When the gas-phase abstraction SiH2(CH3)2 + OH → SiH(CH3)2 + H2O is calculated with CCSD(T)//ωB97X-D3(BJ), the reaction enthalpy at 298 K is -102.8 kJ/mol.
We ran ωB97M-V/C-PCM//B3LYP-D4 on Ge–Ge bond oxidation by H₂O₂ in water (Ge(GeH₃)(SiH₃)(OH)-GeH₃ cluster model of SiGe) (1 M etchant, +3 explicit H2O, multi-step oxidation) (remark: this method missed its lab check; in ωB97M-V/SMD it lies below a neighboring minimum, so is no barrier from that side) and found that its Gibbs energy of the first transition state relative to the separated reactants (Ge-O forms and 3 H transfers, 25 °C) is 117.0 kJ/mol.
We ran DFT (r2SCAN) on antipolar orthorhombic Pbca ZrO₂ with a titanium cation fraction of 6.25% (epitaxially strained to the (001) plane of the polar phase at 0% biaxial strain, in its own lowest-energy orientation, single Zr₃₀Ti₂O₆₄ SQS) (remark: not checked against measurements) and found that its calculated band gap (counting any defect levels) is 3.4 eV.
We ran r²SCAN+rVV10 on the reaction B-O + HF → B-F + H-O of one molecule with one B-O bond in BPSG dielectric containing three boron and two phosphorus atoms per 14 silicon atoms (represented by Si₂₈B₆P₄O₇₅) (activated complex at one representative 1.35 Å bond, target B linked to 3 O, leaving-group O linked to 1 B and 1 Si at 142° to that bond) (remark: the glass is a bond-switching model; the highest of 2 saddles) and found that its Bader charge of the attacked B is 2.45 e, its Bader charge of the leaving O is -1.56 e, its Bader charge of the molecule's F is -0.78 e and its Bader charge of the transferred H is 0.69 e.
When the Si adatom on Si-terminated C49 TiSi2(010) (ideal cut, lowest-energy termination) is calculated with RPBE + transition-state theory with r²SCAN vibrations (remark: the same calculation in r2SCAN missed its lab check on pure metals' adatoms; this ideal face wouldn't be stable in equilibrium), the log10 of the defect's own diffusion coefficient in cm²/s at 300 °C (across [100]) is -10.2.
When the reaction O-[C3H9Si]* + Ru(EtCp)2 → O-Ru(EtCp)* + [C3H9Si]EtCp (Ru(EtCp)2 = bis(ethylcyclopentadienyl)ruthenium) at a full inhibitor layer of (dimethylamino)trimethylsilane (bound by SiMe3(NMe2) + H* → SiC3H9* + C2H7N; 2.5 per nm²), less one molecule per cell, on hydroxylated α-cristobalite SiO₂(101) (4.9 single silanols/nm²) (slab cell with a surface area of 1.63 nm²) is calculated with r²SCAN+rVV10 (remark: not checked against measurements), the reaction energy (from the separated reactants to the adsorbed products) is 2.47 eV.
We ran HSE06 on r²SCAN geometries on an In atom (bonded to 5 O; 2.83 Å from the defect) at an O vacancy holding one H (charge -1; as H on metal; the missing O was bonded to 2 Ga and 2 Zn; nearest metals Zn at 1.3 Å, Zn at 1.6 Å, Ga at 2.3 Å, In at 2.8 Å and Ga at 3.2 Å) in amorphous phase of InGaZnO₄ (3 K/ps quench) (remark: such values missed their lab check, which had only other elements; a learned potential made the glass; it may ionize in a larger cell; metals trap two of the electrons, and in HSE06 such forms are almost never as stable as charge +1; the sign means little, as η is near 1) and found that its quadrupole coupling C_Q of ¹¹⁵In is 150 MHz.
We ran ωB97X-D3(BJ) on gaseous LaS⁻ (singlet, anion of: lanthanum monosulfide) and found that its La-S distance is 2.430 Å.
When the BiCl₃ crystal (molecular crystal, space group Pnma) is calculated with rev-vdW-DF2 (remark: this method missed its lab check on differences between like compounds; the crystal's bond lengths may be wrong, to judge by measurements; the molecule's bonding changes as it leaves the crystal; this functional's sublimation energies depend on the pseudopotentials), the static sublimation energy (no vibrations) is 123.8 kJ/mol, the sublimation enthalpy at 298 K is 119.1 kJ/mol, the energy to separate the crystal into unrelaxed molecules is 195.9 kJ/mol and the energy change of a free molecule on relaxing from its shape in the crystal is -72.1 kJ/mol.
When trichloro(cyclopentadienyl)hafnium adsorbed on a full inhibitor layer of butanethiol (bound by BuSH → C4H9S* + ½ H2; 5.7 per nm²) on bare Ru(0001) (1.57 nm² cell) is calculated with r²SCAN+rVV10, the shortest distance from the molecule's H to an inhibitor's H is 2.27 Å, the height of the precursor's Hf above the undisturbed layer's top heavy atom is 3.2 Å and the net Bader charge of the adsorbed molecule is 0.00 e.
When the aqueous cleavage of the Si-Cl bond of Si(OSiH3)3-Cl (a cluster model of SiO2 with leftover Cl) by water (helped by HF) (3 further explicit waters, etchant at 1 mol/L, associative path) is calculated with ωB97M-V/C-PCM//B3LYP-D4 (remark: this method missed its lab check; the change with temperature is unreliable), the log10 of the Eyring rate per bond in s⁻¹ (80 °C, 1 mol/L of etchant) is 2.5.
We ran HSE06 (partly with r²SCAN force constants) + T-matrix and Boltzmann transport on the point defect Ru_B in zinc-blende BP in F4̄3m, No. 216 (1×10²⁰ cm⁻³ of defects in the +1 charge state, neglecting phonon-carrier scattering) (remark: the same calculation in r2SCAN missed its lab check on dopants that give free carriers; from a small supercell, whose images affect the defect strongly) and found that its lattice thermal conductivity at 200 K is 233 W/(m K), its lattice thermal conductivity at 400 K is 128 W/(m K) and its lattice thermal conductivity at 600 K is 94.3 W/(m K).
We ran TASK on r²SCAN+rVV10 geometries on the short-circuited ZrN(111)/Pca2_1-HfO₂(001)/ZrN(111) heterostructure with each electrode terminated by its N plane (thickness: 8 cation planes, electrodes: ZrN (B1) strained to the film, model: abrupt single-domain, P reference: cubic fluorite) (remark: not checked against measurements; the electrode is strained by up to 6.9%; an electrode reconstructed) and found that its out-of-plane electric field in the film (negative if it opposes the polarization) is 7.6 MV/cm.
We ran ωB97M-V/SMD//B3LYP-D4 with no outer waters on the aqueous conversion of [Cu(C2H7O7P2)(H2O)4]⁺ (octahedral, doublet, ligand bound by 1 alcohol OH and 1 phosphoryl O, protonated at coordinated alcohol O and phosphoryl O ×3) to [Cu(C2H7O7P2)(H2O)3]⁺ (square pyramidal, doublet, ligand bound by 2 phosphoryl O, protonated at alcohol O and phosphoryl O ×3) (balanced by liquid water; ligand, in any protonation state: 1-hydroxyethane-1,1-diphosphonate) (remark: not checked against measurements) and found that its standard Gibbs energy change at 25 °C is 2.3 kJ/mol.
We ran rev-vdW-DF2 on one Cs atom on free-standing monolayer 1H-TaS2 with one Ta vacancy (at the transition state for passing through) and found that its deformation energy of the sheet is 1.91 eV.
We ran transition-state theory on ωB97M-V//r²SCAN+rVV10 on acetone adsorbed on amorphous Al2O3 with 7.2 OH per nm² (1.11 nm² cell, gas at 10 Pa) (remark: not checked against measurements; includes a surface proton's move; one patch of a glass that a learned potential made; the slab has a lower form) and found that its log10 of the equilibrium fractional coverage by the intact molecule, ignoring reactions (250 °C) is -3.6.
When the reaction In (adatom) + Sb (top layer) → In (top layer) + Sb (adatom) (an adatom's exchange into the top layer) on clean Si(001)-(2×1) with a top layer of Sb (lateral cell area of 2.36 nm²) is calculated with rev-vdW-DF2//r²SCAN+rVV10 (remark: not checked against measurements; its electronic state is in doubt), the reaction energy is 1.26 eV and the reaction energy (to the product, at the best site found) is 0.85 eV.
We ran HSE06 on r²SCAN geometries on a Ga atom (neighbours O at 1.84, 1.88, 1.92 and 1.99 Å; nearest metal Ga at 2.72 Å; 1.82 Å from the defect) at an O vacancy holding one H (charge 0; as H on metal; the missing O was bonded to 3 Ga; nearest metals Ga at 1.8 Å, Ga at 1.8 Å, Ga at 2.5 Å, Ga at 3.1 Å and Ga at 3.4 Å) in amorphous Ga2O3 (remark: not checked against measurements; a learned potential made the glass; this method's Ga and In couplings were 30 to 70% too small in two measured radicals; the isotropic part lacks core polarization; this form is never the stable one in HSE06) and found that its isotropic ⁶⁹Ga hyperfine coupling is 332 MHz, its principal ⁶⁹Ga hyperfine value (smallest in size) is 308 MHz, its principal ⁶⁹Ga hyperfine value (middle in size) is 311 MHz and its principal ⁶⁹Ga hyperfine value (largest in size) is 376 MHz.
When an O atom (bonded to 1 In and 3 Zn at 1.92 to 2.17 Å) in amorphous phase of In-Ga-Zn-O with 5:1:6 cation stoichiometry (quenched sample no. 3, free of defects) is calculated with HSE06 on r²SCAN geometries (remark: such values missed their lab check; a learned potential made the glass; the sign means little, as η is near 1), the quadrupole coupling C_Q of ¹⁷O is -2.73 MHz.
When HfO₂:Al,Ce (Pbcn, cation fractions 12.5% Al and 6.25% Ce, compensating V_O on 3.12% of O sites) (0 GPa, Hf₂₆Al₄Ce₂O₆₂ quasirandom supercell, single configuration) is calculated with r²SCAN+rVV10 (remark: not checked against measurements), the calculated band gap (counting any defect levels) is 2.0 eV.
We ran DD-r²SCAN on the point defect Coᵢ in monoclinic HfO₂ (spin magnetic moments of 1 and 0 μB in charge states 0 and -1, respectively) and found that its transition level above valence band (0/-1) is 5.83 eV and its transition level below conduction band (0/-1) is 0.75 eV.
When C₂H₅/Rh(111) (lateral cell area: 1.01 nm²) is calculated with r²SCAN+rVV10//rev-vdW-DF2 (remark: a forced packing, past saturation; the slab's lower magnetic state isn't used), the mean formation energy per adsorbate (9.9 per nm², against CH4(g) and H2(g)) is 2.09 eV.
We ran RPBE//r²SCAN+rVV10 on the etch step F2(g) → F (on 1 O and 1 Ti) + F (on 1 Ti) (F2 breaking its F-F bond) on tetragonal SrTiO₃(001) (clean, TiO₂-terminated) (A = 1.21 nm² per surface cell) (remark: not checked against measurements) and found that its reaction energy (from the separated reactants to the product) is -2.55 eV.
When an ordered alloy with indium at a site fraction x = 1/4 on the gallium sublattice of GaN in P6₃mc, No. 186 (wurtzite phase, neutral Ga₃InN₄ cell with P3m1 symmetry, In ordered in complete (0001) layers, under uniaxial tensile stress along [0001]) is calculated with DFT (r2SCAN), the distance between the In-N neighbours that the load stretches most (at 0% tensile strain) is 2.176 Å, the distance between the In-N neighbours that the load stretches most (at 1% tensile strain) is 2.189 Å, the distance between the In-N neighbours that the load stretches most (at 2.5% tensile strain) is 2.208 Å, the distance between the In-N neighbours that the load stretches most (at 5% tensile strain) is 2.251 Å, the distance between the In-N neighbours that the load stretches most (at 7.5% tensile strain) is 2.304 Å and the distance between the In-N neighbours that the load stretches most (at 10% tensile strain) is 2.374 Å.